Computed values

Crystal & Symmetry & Case & Theory & net magnetization [Bohr magnetons per atom] \\
\hline
CaCoAuSi2 & I-4m2 & - & DFT (PBEsol) & 0.2 \\
Fe1 Ru1 V2 & P4/mmm & (1,1) superlattice & DFT (PBEsol) & 0.4 \\
Ca1 Fe2 Ni3 & P6/mmm & - & DFT-LDA & 1.2 \\
Mn1 Rh1 & Pm-3m & - & DFT (PBEsol) & 2.0 \\